Simulation summary

Within DFT (r2SCAN), Ba3Lu4O9 (#146) is found to have a shear modulus of 57.8 GPa, a Young's modulus of 149 GPa, a Poisson ratio of 0.29, a density of 8.07 g/cm³, a hydrostatic bulk modulus of 120 GPa and a universal anisotropy index of 0.36.
HfNi4Al8 (#139) was studied in DFT (r2SCAN), where its quadrupole coupling size (Ni) equals 13.3 MHz and its highest NQR line (Ni) equals 6.71 MHz.
SrIr2Al3 (#63) was studied in DFT (r2SCAN), where its permittivity at 633 nm (ε1) equals -6.9 and its permittivity at 633 nm (ε2) equals 10.
Within r2SCAN+rVV10, FrCoAmSe3 (#63) is found to have a sizes of spin moments (with spin-orbit coupling, Co) of 2.32 μB, a sizes of spin moments (with spin-orbit coupling, Am) of 5.68 μB and a sizes of spin moments (with spin-orbit coupling, Se) of 0.14 μB.
BaLa3Al2 (#26) was studied in DFT (r2SCAN), where its states at the Fermi level per eV per atom of its element (Ba 5d) equals 0.60, its states at the Fermi level per eV per atom of its element (La 5d) equals 1.07, its states at the Fermi level per eV per atom of its element (La 4f) equals 0.11 and its states at the Fermi level per eV per atom of its element (Al 3p) equals 0.42.
K2Cd3Ge2S8 (C2) was studied in r2SCAN+rVV10, where its hole mass (at 17° from [10−1]) equals 1.0 m_e, its hole mass (along b) equals 1.1 m_e and its hole mass (at 19° from [101]) equals 1.1 m_e.
Within DFT (r2SCAN), YPt5As (#123) (remark: metallic, and in good metals electrons carry most of the heat) is found to have an electronic thermal conductivity by Wiedemann Franz at 300 K (PBEsol) of 36 W/(m K), a bulk over shear modulus of 3.33, a longitudinal sound speed of 4.11 km/s, a transverse sound speed of 1.90 km/s, a mean sound speed of 2.14 km/s, a Debye temperature of 248 K and a minimum lattice thermal conductivity of 0.67 W/(m K).
Within DFT (r2SCAN), HfNiZn11 (C2/m) is found to have a plasma frequency of 4.85 eV, a rms Fermi velocity of 6.94 ×10⁵ m/s, a resistivity times mean free path of 15.3 ×10⁻¹⁶ Ω m², a lowest plasma frequency of 4.33 eV, a highest plasma frequency of 5.69 eV and a resistivity times mean free path along best axis of 11.7 ×10⁻¹⁶ Ω m².